Simulation summary

Task: estimate the r2SCAN+rVV10 + harmonic transition-state theory on rescaled rev-vdW-DF2 geometries and vibrations result for inward diffusion of P at the Rh(111) surface (1.8 P atoms/nm², from its most stable site on the surface to that 2.15 to 4.3 Å deep) (remark: not checked against measurements; the slab may have a lower magnetic state; the saddle leads to a state with a displaced host atom).
Answer: log10 of the rate constant in s⁻¹ (200 °C) -28.4, log10 of the rate constant in s⁻¹ (300 °C) -21.3 and log10 of the rate constant in s⁻¹ (400 °C) -16.2

Q: What does transition-state theory on r2SCAN+rVV10 give for the reaction Si-H + HCl → Si-Cl + H2 of one molecule with one Si-H bond in Si-rich a-SiN:H with 13 at.% H (Si52N56H16 model) (at one 1.48 Å bond picked as typical, with the attacked Si bonded to 1 H and 3 N, and the leaving H to 1 Si) (remark: not checked against measurements; the glass is a bond-switching model; may be several orders of magnitude too high; no tunnelling or back reaction)?
A: The log10 of the rate constant in s⁻¹ (once the molecule is beside the bond, 25 °C) is -15.9 and the log10 of the rate per bond in s⁻¹ (in equilibrium with the gas at 1 bar, 25 °C) is -16.3.

Q: What does BEEF-vdW + harmonic transition-state theory on rescaled rev-vdW-DF2 geometries and vibrations give for inward migration of O at the ScSi(010) surface with Sc termination (axes c < a < b, 1.7 O atoms/nm², from its most stable site up to 2.15 Å deep to that 2.15 to 4.3 Å deep) (remark: not checked against measurements; run without spin, though it may be magnetic)?
A: The log10 of the rate constant in s⁻¹ (200 °C) is 9.7, the log10 of the rate constant in s⁻¹ (300 °C) is 10.3 and the log10 of the rate constant in s⁻¹ (400 °C) is 10.7.

Task: estimate the BEEF-vdW + harmonic transition-state theory on rescaled rev-vdW-DF2 geometries and vibrations result for inward diffusion of N at the Al-terminated Al3Ti(110) surface (1.4 N atoms/nm², from its most stable site up to 2.15 Å deep to that 2.15 to 5 Å deep) (remark: not checked against measurements).
Answer: log10 of the rate constant in s⁻¹ (200 °C) -3.3, log10 of the rate constant in s⁻¹ (300 °C) -0.5 and log10 of the rate constant in s⁻¹ (400 °C) 1.5

Q: What does rev-vdW-DF2 + harmonic transition-state theory give for outward diffusion of N at the ferromagnetic Co(0001) surface (the most weakly bound atom of an adsorbed layer of 10.5 N atoms/nm² (5 per cell), with the others left on the surface, from its most stable site 2.15 to 4.3 Å deep to that up to 2.15 Å deep) (remark: not checked against measurements)?
A: The log10 of the rate constant in s⁻¹ (200 °C) is -0.7, the log10 of the rate constant in s⁻¹ (300 °C) is 1.7 and the log10 of the rate constant in s⁻¹ (400 °C) is 3.4.

Task: estimate the transition-state theory on r2SCAN+rVV10 result for the reaction Ge-O + NH3 → Ge-NH2 + H-O of one molecule with one Ge-O bond in a-GeO2 (at one 1.77 Å bond picked as typical, with the attacked Ge bonded to 4 O, and the leaving O to 2 Ge at an angle of 113° to the bond) (remark: not checked against measurements; a learned potential made the glass; other bonds change too; may be several orders of magnitude too high; includes the molecule's move from another atom, where it may react more easily; the attacked bond doesn't fully break; no tunnelling or back reaction).
Answer: log10 of the rate constant in s⁻¹ (once the molecule is beside the bond, 25 °C) -22.0